Calculated properties

a free-standing (101) film of 4 cation layers cut from polar orthorhombic (Pca21) HfO2, polar axis c, bare by one-shot HSE06 on r2SCAN+rVV10 orbitals and geometries (remark: not checked against measurements; the k-mesh can miss a band edge) => electron affinity from the bulk CBM at the positive polar surface 0.53 eV, χ (bulk CBM, P⁻ surface) 1.66 eV
freestanding ZrO$_{2}$ membrane with ($\bar{1}$11) faces and 5 cation layers, derived from the monoclinic P21/c polymorph, +1.5% in-plane biaxial strain, unpassivated by r2SCAN+rVV10 (remark: not checked against measurements; the k-mesh can miss a band edge) => χ (bulk CBM, two-surface average) 2.90 eV
a free-standing (110) film of 8 cation layers cut from polar orthorhombic (Pca21) Hf0.5Zr0.5O2, polar axis c, Hf and Zr in alternate planes, with 1 × (O replaced by NH) on each face per 37 Å² cell by r2SCAN+rVV10 (remark: not checked against measurements; sensitive to the arrangement of H; the k-mesh can miss a band edge) => χ (bulk CBM, two-surface average) 1.46 eV